First-principles data

| compound | symmetry | theory | result |
|---|---|---|---|
| Ho3GaO6 | Cmc2_1 | r2SCAN | m*_DOS (electrons) 0.44 m0; CB effective density of states at 300 K 7.4e+18 per cm³; energy separation between the two lowest conduction bands 1.05 eV; effective mass (holes) 2.1 m0; mh* (DOS) 4.1 m0; hole effective density of states (Nv) at 300 K 2.1e+20 per cm³ |
| Y8SnAs3Te4 | R-3m | r²SCAN+rVV10 | spectral reflectance R(λ) at 450 nm 33 %; spectral reflectance R(λ) at 550 nm 27 %; spectral reflectance R(λ) at 633 nm 29 %; spectral reflectance R(λ) at 650 nm 29 % |